hexagonal Pd2Ge | DFT-PBEsol | volume 14.7 Å³/atom
SnMoS4, atomically thin sheet, biaxially strained in plane by +0.8% | DFT (LDA) | electron affinity 6.05 eV